crystal	space group	method	result
Sr₂O(CN₂)	R-3m, no. 166	r²SCAN	electron density-of-states effective mass 1.9 m_0; effective density of states in the conduction band at room temperature 6.7e+19 per cm³; energy separation to the next conduction band 1.53 eV; effective hole mass 1.6 m_0; hole density-of-states effective mass 2.9 m_0; effective density of states in the valence band at room temperature 1.2e+20 per cm³
Sm₆TcO₁₂	R-3, no. 148	r²SCAN	electron density-of-states effective mass 6.1 m_0; effective density of states in the conduction band at room temperature 3.8e+20 per cm³; E(next same-spin CB) − E(lowest CB) 0.00 eV; energy of the opposite-spin conduction band minimum above the CBM 0.40 eV; effective hole mass 8.8 m_0; hole density-of-states effective mass 12 m_0
CaB₅O₇F₃	Cmc2₁, no. 36	r²SCAN	electron density-of-states effective mass 0.64 m_0; effective density of states in the conduction band at room temperature 1.3e+19 per cm³; energy separation to the next conduction band 0.60 eV; effective hole mass 3.5 m_0; hole density-of-states effective mass 4.1 m_0; effective density of states in the valence band at room temperature 2.1e+20 per cm³
NaBS₄O₁₄	P2₁/c, no. 14	r²SCAN	electron density-of-states effective mass 0.80 m_0; effective density of states in the conduction band at room temperature 1.8e+19 per cm³; energy separation to the next conduction band 0.47 eV; effective hole mass 34 m_0; hole density-of-states effective mass 17 m_0; effective density of states in the valence band at room temperature 1.8e+21 per cm³
KTb(CO3)2	C2/c	r²SCAN	electron density-of-states effective mass 1.4 m_0; effective density of states in the conduction band at room temperature 4e+19 per cm³; energy separation to the next conduction band 0.27 eV; effective hole mass 3.5 m_0; hole density-of-states effective mass 4.7 m_0; effective density of states in the valence band at room temperature 2.5e+20 per cm³
Ba4AlIr2O10	Cmc21	r²SCAN	electron density-of-states effective mass 8.3 m_0; effective density of states in the conduction band at room temperature 6e+20 per cm³; E(next same-spin CB) − E(lowest CB) 0.00 eV; effective hole mass 3.4 m_0; hole density-of-states effective mass 3.3 m_0; effective density of states in the valence band at room temperature 1.5e+20 per cm³
K2SmYS4	P2/m	r2SCAN+rVV10	electron density-of-states effective mass 1.2 m_0; effective density of states in the conduction band at room temperature 3.4e+19 per cm³; energy separation to the next conduction band 0.01 eV; effective hole mass 0.89 m_0; hole density-of-states effective mass 1.7 m_0; effective density of states in the valence band at room temperature 5.5e+19 per cm³
Tl₂Ac₂US₆	C2/m, no. 12	r2SCAN+rVV10	electron density-of-states effective mass 6.3 m_0; effective density of states in the conduction band at room temperature 4e+20 per cm³; E(next same-spin CB) − E(lowest CB) 0.21 eV; effective hole mass 30 m_0; hole density-of-states effective mass 13 m_0; effective density of states in the valence band at room temperature 1.2e+21 per cm³
C16H12N2O3	P-1	r2SCAN+rVV10	electron density-of-states effective mass 2.8 m_0; effective density of states in the conduction band at room temperature 1.2e+20 per cm³; energy separation to the next conduction band 0.18 eV; effective hole mass 5.5 m_0; hole density-of-states effective mass 5.8 m_0; effective density of states in the valence band at room temperature 3.5e+20 per cm³
cubic BaF₂	-	r²SCAN	electron density-of-states effective mass 0.51 m_0; effective density of states in the conduction band at room temperature 9.1e+18 per cm³; energy separation to the next conduction band 2.43 eV; effective hole mass 4.9 m_0; hole density-of-states effective mass 25 m_0; effective density of states in the valence band at room temperature 3.1e+21 per cm³
TlInAl₂Cl₈	R-3, no. 148	r2SCAN+rVV10	electron density-of-states effective mass 2.0 m_0; effective density of states in the conduction band at room temperature 6.9e+19 per cm³; energy separation to the next conduction band 0.23 eV; effective hole mass 4.2 m_0; hole density-of-states effective mass 5.2 m_0; effective density of states in the valence band at room temperature 3e+20 per cm³
Cs₃TmY₂Te₆	C2/m, no. 12	r2SCAN+rVV10	electron density-of-states effective mass 1.2 m_0; effective density of states in the conduction band at room temperature 3.3e+19 per cm³; energy separation to the next conduction band 0.28 eV; effective hole mass 0.54 m_0; hole density-of-states effective mass 1.1 m_0; effective density of states in the valence band at room temperature 2.9e+19 per cm³
CuAuCl₄	C2/c, no. 15	r2SCAN+rVV10	electron density-of-states effective mass 6.3 m_0; effective density of states in the conduction band at room temperature 4e+20 per cm³; energy separation to the next conduction band 0.00 eV; effective hole mass 4.4 m_0; hole density-of-states effective mass 6.7 m_0; effective density of states in the valence band at room temperature 4.4e+20 per cm³
Ga₂SbS₄	I4/m, no. 87	r2SCAN+rVV10	electron density-of-states effective mass 9.3 m_0; effective density of states in the conduction band at room temperature 7.1e+20 per cm³; E(next same-spin CB) − E(lowest CB) 0.00 eV; effective hole mass 3.0 m_0; hole density-of-states effective mass 5.2 m_0; effective density of states in the valence band at room temperature 3e+20 per cm³
beta-MgSO₄	-	r²SCAN	electron density-of-states effective mass 0.51 m_0; effective density of states in the conduction band at room temperature 9.2e+18 per cm³; energy separation to the next conduction band 1.71 eV; effective hole mass 2.7 m_0; hole density-of-states effective mass 5.0 m_0; effective density of states in the valence band at room temperature 2.8e+20 per cm³
Na₂TlRhCl₆	R3, no. 146	r2SCAN+rVV10	electron density-of-states effective mass 3.4 m_0; effective density of states in the conduction band at room temperature 1.5e+20 per cm³; energy separation to the next conduction band 0.14 eV; effective hole mass 2.8 m_0; hole density-of-states effective mass 5.2 m_0; effective density of states in the valence band at room temperature 3e+20 per cm³
C₁₀H₉NO₄	P-1, no. 2	r2SCAN+rVV10	electron density-of-states effective mass 10 m_0; effective density of states in the conduction band at room temperature 8e+20 per cm³; energy separation to the next conduction band 0.01 eV; effective hole mass 2.8 m_0; hole density-of-states effective mass 4.7 m_0; effective density of states in the valence band at room temperature 2.5e+20 per cm³
CsBaSb	P6₃/mmc, no. 194	r2SCAN+rVV10	electron density-of-states effective mass 0.49 m_0; effective density of states in the conduction band at room temperature 8.5e+18 per cm³; energy separation to the next conduction band 0.22 eV; effective hole mass 0.21 m_0; hole density-of-states effective mass 0.22 m_0; effective density of states in the valence band at room temperature 2.6e+18 per cm³
C6H4LiNO3	C2/c	r2SCAN+rVV10	electron density-of-states effective mass 3.2 m_0; effective density of states in the conduction band at room temperature 1.5e+20 per cm³; energy separation to the next conduction band 0.19 eV; effective hole mass 19 m_0; hole density-of-states effective mass 14 m_0; effective density of states in the valence band at room temperature 1.4e+21 per cm³
In₃O₂F₅	Pnma, no. 62	r²SCAN	electron density-of-states effective mass 0.29 m_0; effective density of states in the conduction band at room temperature 4e+18 per cm³; energy separation to the next conduction band 0.82 eV; effective hole mass 2.2 m_0; hole density-of-states effective mass 8.5 m_0; effective density of states in the valence band at room temperature 6.2e+20 per cm³
Tl₂ZrBr₂Cl₄	C2/m, no. 12	r2SCAN+rVV10	electron density-of-states effective mass 3.6 m_0; effective density of states in the conduction band at room temperature 1.7e+20 per cm³; energy separation to the next conduction band 0.00 eV; effective hole mass 1.7 m_0; hole density-of-states effective mass 3.8 m_0; effective density of states in the valence band at room temperature 1.9e+20 per cm³
BaTiS₃	Cmc2₁, no. 36	r²SCAN	electron density-of-states effective mass 0.52 m_0; effective density of states in the conduction band at room temperature 9.5e+18 per cm³; energy separation to the next conduction band 1.15 eV; effective hole mass 0.75 m_0; hole density-of-states effective mass 0.76 m_0; effective density of states in the valence band at room temperature 1.7e+19 per cm³
TcI2Cl2	Immm	r2SCAN+rVV10	electron density-of-states effective mass 6.4 m_0; effective density of states in the conduction band at room temperature 4e+20 per cm³; E(next same-spin CB) − E(lowest CB) 0.07 eV; effective hole mass 1.9 m_0; hole density-of-states effective mass 2.4 m_0; effective density of states in the valence band at room temperature 9.1e+19 per cm³
Ba₃Hf₂VO₉	C2/m, no. 12	r2SCAN+U	electron density-of-states effective mass 5.3 m_0; effective density of states in the conduction band at room temperature 3.1e+20 per cm³; E(next same-spin CB) − E(lowest CB) 0.01 eV; effective hole mass 4.9 m_0; hole density-of-states effective mass 5.0 m_0; effective density of states in the valence band at room temperature 2.8e+20 per cm³